First-principles data

Ti₂HfSn in Cmcm | r2SCAN+SOC | electronic DOS in a window of about ±0.2 eV centered on the Fermi energy: 0.603 states/eV per atom